rev-vdW-DF2 gives an antiparallel bilayer of Bi2Se3 on InSe in AbbA CbAcB stacking (sites lettered from the bottom, anions in capitals, strained to a common lattice) (remark: not checked against measurements; sensitive to the choice of valence shells) an energy relative to AbbA BaCbA stacking of -19.00 meV per unit cell and a vertical distance between the nearest atomic planes of adjacent layers of 2.788 Å.